Computed values

cubic tantalum metal (Im-3m, no. 229), random distribution of Zr on the Ta sublattice, 12.0 per 100 lattice sites; PBEsol; typical Zr–Zr nearest-neighbor distance 3.10 Å; typical shortest Zr–Ta distance for each Zr atom 2.88 Å; typical Ta–Ta nearest-neighbor distance 2.80 Å